Computed values

alpha-Fe | EAM (force field) | incompressibility: 166 GPa; vs measured: bulk modulus 167 GPa (298 K)
CaF2-type CoSi₂ | PW91 | electronic DOS in a window of about ±0.2 eV centered on the Fermi energy: 0.342 states/eV per atom | avg. Fermi velocity vF: 7.521 10⁵ m/s
cooperite (PtS), neutral S-on-Pt antisite, under -0.75% of biaxial strain in the (001) plane, 32-atom cell, S-rich | DFT-PBEsol | defect formation enthalpy ΔHf: 0.41 eV
Bi₂Nb₃Ti₃ (R32, rhombohedral) | DFT-PBEsol | electronic DOS in a window of about ±0.2 eV centered on the Fermi energy: 1.332 states/eV per atom | Hill shear modulus: 23.38 GPa | modulus of elasticity (Hill average): 66.51 GPa | elastic modulus C11: 170.5 GPa | elastic modulus C12: 133.6 GPa | elastic modulus C13: 125.4 GPa